Computed values

amorphous Ta2O5 with 4.7 OH per nm², Zr atom (in C4H14N2OZr; bonded to O and 2 N, and to 3 O of the surface) of the adsorbed product of the step O-Zr(NMe2)3* + H2O → O-Zr(NMe2)2(OH)* + HNMe2 (earlier: Zr(NMe2)4 binds at O-H and loses NMe2 as HNMe2), coverage 0.79 per nm² by r²SCAN ΔSCF on r²SCAN+rVV10 geometries (remark: its lab check passed, but had no case like this; one small patch, and a learned potential made the glass; the surface is metastable, as it has a lower form; one NMe2 had taken a further hydrogen beforehand, which the equation doesn't show; its calibration, in a metal, may not carry over; the product may have lower forms; less sure for a transition metal in a compound) → Zr 3d5/2 core ionization energy (relative to the vacuum level of the surface with no adsorbate, calibrated using one experimental peak) 186.48 eV
ZnO(101̄0) (wurtzite, P6_3mc, clean surface), etch step SOCl2(g) → Cl (on 2 Zn) + SOCl (on 1 O and 1 Zn), with the surface's Zn-O formed, and Zn-O parted (SOCl2 breaking its S-Cl bond), 1.34 nm² cell by r²SCAN+rVV10 → vacuum-aligned HOMO level of the starting slab -5.91 eV, vacuum-aligned LUMO level of the starting slab -4.68 eV
β-Si3N4 (P63/m), Hg on Si's site, charge -3, spin 1/2, about Cs symmetry, nucleus: N with 3 Si at 1.74 to 1.76 Å, 3.15 Å from the atom with the most spin by PBEsol on HSE06 geometries (remark: this charge is never the stable one) → isotropic part of the nitrogen-14 hyperfine tensor 4.74 MHz, ¹⁴N anisotropic hyperfine constant b (A∥ = a + 2b) 1.93 MHz, CQ(¹⁴N) -2.30 MHz, site spin magnetisation (Voronoi-cell integration) 0.049 electrons
cubic ZnS (F-43m) containing 8.0×10²⁰ cm⁻³ substitutional Al on Zn sites (3.12% site fraction), periodic array of neutral dopants, at the undoped r2SCAN lattice, no spin-orbit coupling by r2SCAN meta-GGA (remark: not checked against measurements) → number of free electrons donated by each dopant atom 1
one Sc atom on substrate-free monolayer 1H-WS₂ with a W-centred vacancy including three of its first-shell S atoms (cut from the top face), where it lands from above by r²SCAN+rVV10 → QTAIM charge of Sc 1.57 e, Hirshfeld spin population of Sc, N↑ − N↓ 0.13 Bohr magnetons, spin moment of the whole cell (N↑ − N↓) 1 Bohr magnetons, minimum Sc–S separation 2.42 Å, minimum Sc–W separation 2.88 Å
InP(110)-supported Bi_5 cluster (bare support), lowest heaped or upright form by r²SCAN+rVV10 → shortest Bi-Bi internuclear distance in the cluster 3.00 Å, nearest-neighbor distance to a surface P atom 2.59 Å, cluster charge by Bader (QTAIM) partitioning 0.41 e, sum of the Hirshfeld spin moments of the cluster atoms 0.8 Bohr magnetons, adhesion energy relative to the free cluster frozen in its supported geometry (positive = bound) 5.79 eV
HfSiO₄ (hafnium(IV) silicate) (No. 141), F_O–Y_Hf pair, charge +1, spin 1/2, about Cs symmetry, nucleus: O with 1 Si at 1.60 Å and 2 Hf at 2.14 to 2.30 Å, 2.66 Å from the atom with the most spin, mean of 2 alike by r²SCAN on HSE06 geometries → site spin magnetisation (Voronoi-cell integration) 0.063 electrons
H/c-TaN(100) (cubic phase) with 5.2 H atoms nm⁻² adsorbed on the originally clean surface, reaction H(g) → H(surface), 0.77 nm² cell by RPBE//r²SCAN+rVV10 (remark: not checked against measurements; r2SCAN+rVV10's magnetism here may be an artefact; the slab may be too thin; the starting surface has a lower form) → mean energy change of the reaction on going from zero to this coverage -2.48 eV
tungsten interstitial in amorphous LaAlO₃, Fermi level at mid-gap by r²SCAN+rVV10 on r²SCAN geometries (remark: not checked against measurements; a learned potential made the glass) → preferred charge state 4 e
reaction H2* → 2 H* on Al-terminated RuAl(100) precovered with 3.7 N(CH3)2 per nm², 1.07 nm² cell by RPBE//rev-vdW-DF2 (remark: the layer has a lower arrangement that the search missed; counts from the reactant's rearranged layer) → Ea of the reverse step, with the products adsorbed apart as the reference 1.25 eV, Ea,app (from the gas-phase reactant) 1.14 eV, coverage-induced shift of the transition-state energy from its clean-surface value, both relative to the gas phase 0.15 eV
the transition state of the gas-phase protolysis Si(CH3)4 + CH3C(O)OH → Si(CH3)3(OC(CH3)(O)) + CH4, singlet path by ωB97X-D3(BJ) → length of the Si-C bond being cleaved 2.14 Å, order of the breaking silicon-carbon bond from Mayer analysis 0.63, length of the H-O bond being cleaved 1.33 Å, order of the breaking hydrogen-oxygen bond from Mayer analysis 0.38, incipient Si–O bond distance 2.11 Å, MBO of the forming Si–O bond 0.52
a-Ga-Zn-O (cation ratio Ga:Zn = 2:1), Ga atom (neighbours O at 1.89, 1.95, 1.95 and 2.03 Å; H at 1.62 Å; nearest metal Ga at 2.76 Å; 1.62 Å from the defect) at an O vacancy holding two H (charge 0; as two H on metals; the missing O was bonded to 2 Ga and 2 Zn; nearest metals Ga at 2.2 Å, Ga at 2.4 Å, Zn at 2.5 Å, Zn at 2.6 Å and Ga at 3.6 Å) by HSE06 on r²SCAN geometries (remark: such values missed their lab check; a learned potential made the glass; the sign means little, as η is near 1) → ⁷¹Ga QCC (C_Q) -21.8 MHz, EFG tensor asymmetry 0.95
amorphous form of AlOF, ligand transfer F* + AlCl3 → Cl* + AlFCl2, which hands Cl to a top Al atom (originally bonded to 4 F and 2 O), 1.39 nm² cell by r²SCAN+rVV10 (remark: not checked against measurements; one site of one small amorphous model; the starting site has a lower form) → ΔE of the deepest bound state found vs. the separated reactants -2.35 eV, ΔE_rxn from the most strongly bound state found to the separated products 2.45 eV
fluorinated (0001)-oriented α-phase Al₂O₃ with 15.3 bridging F nm⁻², loaded with 5.8 HF nm⁻², 1.37 nm² cell by HSE06//r²SCAN+rVV10 (remark: a rebuilt layer, which a real surface needn't reach) → vacuum level shift relative to the unmodified surface, referenced to the electrostatic potential deep in the slab -0.94 eV
bare GaP(110) surface, etch step CF3I(g) → CF2 (on 1 Ga) + F (on 1 Ga) + I (on 1 P) (CF3I breaking its C-I bond), 1.25 nm² cell by r²SCAN+rVV10 (remark: not checked against measurements) → ΔE‡ relative to the adsorbed state 1.32 eV, transition state energy with respect to the separated reactants 0.68 eV, Eb,rev 1.21 eV, overall energy barrier (largest energy rise from any state to any later state) 1.32 eV
α-cristobalite SiO2(101) with 4.9 single silanols per nm², band of the Si-O stretch of OH bonded to Si (mixed with the bend of OH bonded to Si; motion of the slab's own bonds; the lower in wavenumber of 2 such; one mode per cell) at the reacting site before the step Zr-O-H* + HfCl4 → Zr-O-HfCl3* + HCl (earlier: ZrCl4 binds at O-H and loses Cl as HCl, then H2O replaces the grafted group's Cl with OH, releasing HCl (three times)), 1.6 nm² cell by r²SCAN+rVV10 (remark: such values missed their lab check in r2SCAN+rVV10) → harmonic frequency 892 cm^-1
W (Im-3m), ordered alloy with Pt on 1 of 16 W sites, neutral W15Pt cell of symmetry Pm-3m, in tension along [100], other stresses relaxed by r2SCAN meta-GGA → transverse strain ε⊥ orthogonal to [010] and the load under an applied tensile strain of 15% -5.0 %, transverse strain ε⊥ orthogonal to [010] and the load under an applied tensile strain of 16.2% -5.5 %, transverse strain ε⊥ orthogonal to [010] and the load under an applied tensile strain of 17.5% -6.1 %
O vacancy near the interface of amorphous Al₂O₃ on monolayer WSe₂, 3.8 Å into the amorphous Al2O3 from interface 2, at a site bonded to 3 Al by TASK (remark: one site in one model; one charge is only metastable; not converged with the cell's size; a lower structure may be missing; the same calculation in HSE06 missed its lab check) → energy separation from the monolayer WSe₂ VBM up to the (+2/+1) transition level 2.22 eV
gaseous Mo(OSiH3)Cl4 by ωB97X-D3(BJ) → μ 3.83 D
bare Mo(110), band of the antisymmetric stretch of H bonded to Mo and Si (mixed with the symmetric stretch of H bonded to Mo and Si; 2 modes per cell) at the reacting site before the step Cl* + SiH3* → SiH3Cl (earlier: SiH3Cl dissociates at its bond to Cl), 1.1 nm² cell by r²SCAN+rVV10 → share of the assigned vibration in the band 60 %
reduced-density amorphous InGaZnO₄ (ρ = 5.24 g cm⁻³), O atom (bonded to 2 In and 1 Zn; 2.77 Å from the defect) at an O vacancy with one H 2.4 Å away (charge -1; as H on metal; the missing O was bonded to 1 Ga and 2 Zn; the metals nearest to the vacant site are Zn at 1.5 Å, Ga at 1.6 Å, Zn at 1.6 Å, Zn at 3.5 Å and Ga at 3.6 Å) by r2SCAN meta-GGA (remark: such values missed their lab check; a learned potential made the glass; metals trap two of the electrons, and in HSE06 such forms are almost never as stable as charge +1) → ¹⁷O quadrupolar coupling constant C_Q 4.47 MHz, EFG tensor asymmetry 0.58
HfO2 (Pca21), Si on Hf's site next to Zr on Hf's site, charge +1, spin 1/2, about C1 symmetry, nucleus: O with 1 Si at 1.87 Å and 2 Hf at 2.10 to 2.23 Å, 2.22 Å from the atom with the most spin by r²SCAN on HSE06 geometries (remark: the electron may be partly the host's own; in a test radical the isotropic part was over 25% off the all-electron value) → a_iso(¹⁷O) -62.7 MHz, axial component of the ¹⁷O hyperfine tensor, (A∥ − A_iso)/2 -45.9 MHz
Al₂La (No. 227), randomly distributed La vacancies, 5.9 per 100 lattice sites, or 18% of the La sites, atoms at rest, averaged over directions by PBEsol + Kubo-Greenwood → ρ0 98.3 μΩ-cm, ratio of residual resistivity ρ0 to defect content 17 μΩ cm per % of sites
gaseous Ru(CO)4(PMe3), name: tetracarbonyl(trimethylphosphine)ruthenium by binary-encounter-Bethe (BEB) theory on G0W0 levels//ωB97X-D3(BJ) (remark: not checked against measurements) → total electron-impact ionization cross section at 50 eV 29.0 Å², total electron-impact ionization cross section at 70 eV 31.2 Å², total electron-impact ionization cross section at 100 eV 30.9 Å², total electron-impact ionization cross section at 200 eV 25.2 Å², total electron-impact ionization cross section at 500 eV 15.2 Å², total electron-impact ionization cross section at 1000 eV 9.28 Å²